Ni5Cu in Amm2 | DFT (r2SCAN) | states at the Fermi level: 1.26 per eV per atom
CuThAsO in P4/nmm | DFT (r2SCAN) | volume: 17 Å³ per atom
sodium barium chromium chloride NaBaCrCl₆ in P312 | r2SCAN+U+rVV10 | largest spin moment within a sphere: 2.75 μB
ScRhCuAl intermetallic in F-43m | DFT (r2SCAN) | electrons per atom (filled shells, Al 3p): 2.5 | band centre from the Fermi level (filled shells, Al 3p): -3.17 eV
strontium ruthenium oxide Sr₅Ru₄O₁₅ in P-3c1 | DFT (r2SCAN) | net magnetic moment: 0.0 μB per atom
uranium rhodium germanide URhGe in Pnma | DFT (r2SCAN) | volume: 19 Å³ per atom
cesium neptunium bromide Cs₄NpBr₇ in C2/m | r2SCAN+rVV10 | site moments (Np): 3.74 μB
ZrTaSn intermetallic in I4/mmm | DFT (r2SCAN) | plasma frequency: 3.78 eV | rms Fermi velocity: 5.09 ×10⁵ m/s | resistivity times mean free path: 18.6 ×10⁻¹⁶ Ω m² | lowest plasma frequency: 3.39 eV | highest plasma frequency: 3.95 eV | resistivity times mean free path along best axis: 17.7 ×10⁻¹⁶ Ω m²
Fe₃Ni₂ intermetallic in R-3m | DFT (r2SCAN) | site moments (Ni): 0.81 μB [experiment: Fe0.6Ni0.4 (alloy, Fm-3m): ordered moment 0.83 μB (polycrystal, for Ni, 298 K, disordered, neutron scattering)]
cesium lithium iodide CsLi₂I₃ in P-4m2 | r2SCAN+rVV10 shifted to the HSE06 gap | refractive index at long wavelengths: 1.82 | electronic permittivity: 3.31 | refractive index at 589 nm: 1.86 | birefringence at long wavelengths: 0.000 | birefringence at 589 nm: 0.000 | Abbe number: 28
lithium cobalt platinum oxide Li₄CoPtO₆ in C2 | r2SCAN+U shifted to the HSE06 gap | refractive index at 589 nm (perpendicular to the ab plane): 2.49 | refractive index at 589 nm (along b): 2.79 | refractive index at 589 nm (along a): 2.84
RuN₄H₁₄S₂O₆ in P2₁/c | r2SCAN+rVV10 | electrons per atom (filled shells, Ru 4d): 7.0 | band centre from the valence band top (filled shells, Ru 4d): -1.38 eV | electrons per atom (filled shells, O 2p): 4.7 | band centre from the valence band top (filled shells, O 2p): -4.82 eV | electrons per atom (filled shells, N 2p): 4.3 | band centre from the valence band top (filled shells, N 2p): -6.80 eV
SiAs4Se8 in F-43m | r2SCAN+rVV10 | mean Bader basin volume (Si): 9.2 Å³ | mean Bader basin volume (As): 17.7 Å³ | mean Bader basin volume (Se): 30.6 Å³
MnPt₂Cu intermetallic in P4/mmm | DFT (r2SCAN) | permittivity at 633 nm (ε1): -0.65 | permittivity at 633 nm (ε2): 23
NaGe2VO6 in C2/c | r2SCAN+U shifted to the HSE06 gap | onset of direct absorption at 1 per μm: 3.55 eV | calculated onset above band gap: 0.20 eV | onset of direct absorption at 10 per μm: 5.56 eV | direct absorption at 589 nm: 0.00 per μm | efficiency of an ideal solar cell 0.5 μm thick by direct absorption: 0.6 %
CuAu₅Ga₄ intermetallic in C2/m | DFT (r2SCAN) | electrons per atom (filled shells, Ga 4p): 2.2 | band centre from the Fermi level (filled shells, Ga 4p): -3.93 eV
cesium rubidium uranium fluoride Cs₂RbUF₈ in I-4m2 | r2SCAN+U | sizes of spin moments (with spin-orbit coupling, U): 0.80 μB | net spin moment (with spin-orbit coupling): 0.93 μB per formula unit
Sm₄Na₅Si₄O₁₆F in I-4 | DFT (r2SCAN) | bulk over shear modulus: 2.27 | longitudinal sound speed: 5.98 km/s | transverse sound speed: 3.15 km/s | mean sound speed: 3.52 km/s | Debye temperature: 451 K | minimum lattice thermal conductivity: 1.3 W/(m K)
Na2Sc(CO3)(PO4) in P21/m | DFT (r2SCAN) | formation energy: -2.5 eV per atom
Y2Ga4Al3 in Cmce | DFT (r2SCAN) | permittivity at 633 nm (ε1): -8.4 | permittivity at 633 nm (ε2): 32
C₁₄H₆N₂O₄ in P-1 | r2SCAN+rVV10 | mean electron effective mass: 1.70 electron masses
cesium barium plutonium oxide Cs₂Ba₂PuO₆ in C2/m | DFT (r2SCAN) | effective density of valence states at 300 K: 7.8e+20 per cm³ | distance to the next valence band of its spin: 0.77 eV | distance to the valence top of the other spin: 1.30 eV
barium strontium sulfide BaSrS₂ in P4/nmm | r2SCAN+rVV10 | electron density of states mass: 0.67 m_e | effective density of conduction states at 300 K: 1.4e+19 per cm³ | distance to the next conduction band: 0.00 eV | hole mass: 0.94 m_e | hole density of states mass: 2.5 m_e | effective density of valence states at 300 K: 1e+20 per cm³
Hf₃Mo₂Ga₃ intermetallic in P6₃/mcm | DFT (r2SCAN) | states at the Fermi level: 0.36 per eV per atom